Crystal; System; Method; Remark; Surface-normal component of the infrared intensity per cell [km/mol]
α-cristobalite SiO2(101) with 4.9 single silanols per nm²; "band of the bend of OH bonded to Si (mixed with the Si-O stretch of OH bonded to Si; motion of the slab's own bonds; the lower in wavenumber of 2 such; 4 modes per cell) at the reacting site before the step O-MoOCl3* + NH3 → O-MoOCl2(NH2)* + HCl (earlier: MoOCl4 binds at O-H and loses Cl as HCl), 1.6 nm² cell"; rev-vdW-DF2; not checked against measurements; 120